{"compound": "gaseous Ni(O2CH)2", "system": "name: bis(formato)nickel", "method": "PBE0-D3(BJ)//ωB97X-D3(BJ)", "remark": "the singlet is spin-contaminated, so the true gap may differ much; a ground state's spin is unsure", "S–T gap E_singlet − E_triplet (without ZPVE) [eV]": 0.10}
{"compound": "OH-terminated m-ZrO2(-111) (4.5 bridging OH nm⁻²)", "system": "C atom (in C9H24N3Zr; bonded to 2 H, N and C; one of 3 alike) of the adsorbed product of the step O-H* + Zr(NEtMe)4 → O-Zr(NEtMe)3* + HNEtMe, adsorbate coverage of 0.75 per nm²", "method": "PBEsol ΔSCF on r2SCAN+rVV10 geometries", "remark": "its lab check passed, but had no case like this; the product may have lower forms", "binding energy Eb of the carbon 1s level with respect to the vacuum level of the surface without adsorbates (calibrated to one measured line) [eV]": 290.16}